DFT results

* WNbS₂Se₂ [P6̄m2, hexagonal]: DFT-r2SCAN density of states within about 0.2 eV of the Fermi energy 0.433 states/eV per atom
* WMoP₂As₂ [Cm, monoclinic], +2% uniaxial strain along [001]: DFT-PBEsol density of states within about 0.2 eV of the Fermi energy 0.192 states/eV per atom, energy difference ΔE with respect to the unstrained lattice 4.216 meV atom⁻¹, tension-positive uniaxial stress 4.345 GPa
* PtGe [R-3m]: DFT-PBEsol density of states within about 0.2 eV of the Fermi energy 0.455 states/eV per atom, average band velocity magnitude at EF 3.435 10⁵ m/s
* TiTaSi [Ima2, orthorhombic]: DFT-r2SCAN density of states within about 0.2 eV of the Fermi energy 0.564 states/eV per atom
* FeS [P4/nmm, tetragonal]: r2SCAN+rVV10 density of states within about 0.2 eV of the Fermi energy 0.484 states/eV per atom, average band velocity magnitude at EF 3.421 10⁵ m/s
* MgSnSeTe [P-6m2]: rev-vdW-DF2 density of states within about 0.2 eV of the Fermi energy 0.579 states/eV per atom
* IrCo2RuSi4 [Pm]: DFT-PBE density of states within about 0.2 eV of the Fermi energy 0.370 states/eV per atom
* Zr₂InS₃ [P3̄m1, trigonal], at 0.5 GPa: DFT-r2SCAN density of states within about 0.2 eV of the Fermi energy 0.449 states/eV per atom
* TaWN₂ [Imm2, orthorhombic]: WC density of states within about 0.2 eV of the Fermi energy 0.353 states/eV per atom, average band velocity magnitude at EF 5.389 10⁵ m/s
* HfTiGeSi3 [C2], +1% uniaxial strain along [100]: DFT-PBE density of states within about 0.2 eV of the Fermi energy 0.342 states/eV per atom
* Mn₂Fe₂PtNi₅ [P4mm, tetragonal], -0.5% uniaxial strain along [001]: DFT-PBEsol density of states within about 0.2 eV of the Fermi energy 1.008 states/eV per atom, spin polarization near the Fermi level -45.01 %, largest on-site spin moment 3.365 μB
* Si₅Ge₃Sn₂ [R3m, rhombohedral], +0.75% biaxial strain in the (0001) plane: DFT-PBEsol density of states within about 0.2 eV of the Fermi energy 0.051 states/eV per atom
* WMoCo₆ [P6̄m2, hexagonal], +1% biaxial strain in the (0001) plane: DFT (LDA) density of states within about 0.2 eV of the Fermi energy 0.974 states/eV per atom, spin polarization near the Fermi level -1.56 %, largest on-site spin moment 0.161 μB
* Fe₄STe₃ [I4mm, tetragonal]: r2SCAN+rVV10 density of states within about 0.2 eV of the Fermi energy 0.594 states/eV per atom, spin polarization near the Fermi level 29.89 %, largest on-site spin moment 2.502 μB
* Pd₂Ni₂GeSi₃ [Pm, monoclinic]: r2SCAN+rVV10 density of states within about 0.2 eV of the Fermi energy 0.321 states/eV per atom
* Ti2SbP2 [P63/mmc]: vdW-DF2 (remark: doubtful) density of states within about 0.2 eV of the Fermi energy 0.289 states/eV per atom
* Co4HfZrSi4 [C2/m]: DFT (LDA) density of states within about 0.2 eV of the Fermi energy 0.551 states/eV per atom
* RhAgSi₂ [Pmn2₁, orthorhombic], at 6 GPa: DFT-PBEsol density of states within about 0.2 eV of the Fermi energy 0.318 states/eV per atom
* body-centered cubic Mo: DFT-PBE density of states within about 0.2 eV of the Fermi energy 0.631 states/eV per atom, average band velocity magnitude at EF 7.775 10⁵ m/s, G_VRH 119.0 GPa, Young's modulus E in the Hill approximation 309.4 GPa, elastic stiffness constant C11 457.4 GPa, elastic stiffness constant C12 158.3 GPa [expt.: shear modulus = 120 GPa (bcc), Young's modulus = 325 GPa (293 K), C11 = 450 GPa (bcc), C12 = 179 GPa (single crystal)]
* VHf2NbC4 [Pmmm], -3% biaxial strain in the (001) plane: DFT-r2SCAN density of states within about 0.2 eV of the Fermi energy 0.329 states/eV per atom, mean in-plane stress σ∥ (positive = tensile) -20.32 GPa
* PtNiCu3 [P3m1], on the lattice of PtNiAl3: DFT-PBE (remark: doubtful) density of states within about 0.2 eV of the Fermi energy 0.798 states/eV per atom
* HfCrFe₂ [P4/mmm, tetragonal], -3.6% uniaxial strain along [001], other dimensions held: DFT-PBEsol density of states within about 0.2 eV of the Fermi energy 1.147 states/eV per atom, average band velocity magnitude at EF 1.992 10⁵ m/s, energy difference ΔE with respect to the unstrained lattice 18.77 meV atom⁻¹, tension-positive uniaxial stress -13.34 GPa
* ZrMoP₂Cl₂, two-dimensional structure: DFT-PBEsol density of states within about 0.2 eV of the Fermi energy 0.729 states/eV per atom, average in-plane Young's modulus of the sheet 52.07 N/m
* cubic Laves phase ZrMn₂: DFT-PBEsol density of states within about 0.2 eV of the Fermi energy 1.093 states/eV per atom, spin polarization near the Fermi level 35.07 %, largest on-site spin moment 0.760 μB